{"formula": "Hg3ZnS2Se2", "sg": "Cmm2", "case": "Cu substituting for Zn, 1 in 4", "xc": "MACE-MPA-0 (machine-learned potential)", "energy of substitution [eV]": 1.07}